Computed values

A C atom (in C8H21HfN2O2; bonded to 3 H and N; one of 2 alike) of the adsorbed product of the step O-Hf(NEtMe)3* + glycol → O-Hf(NEtMe)2(OCH2CH2OH)* + HNEtMe (earlier: Hf(NEtMe)4 binds at O-H and loses NEtMe as HNEtMe) on (101)-oriented α-cristobalite SiO<sub>2</sub> with a single-silanol surface concentration of 4.9 × 10¹⁴ cm⁻² (adsorption density 0.61 nm⁻²) was studied in r2SCAN ΔSCF on r2SCAN+rVV10 geometries (remark: its lab check passed, but had no case like this; the product may have lower forms), where its binding energy E<sub>b</sub> of the carbon 1s level with respect to the vacuum level of the surface without adsorbates (calibrated to one measured line) equals 290.91 eV.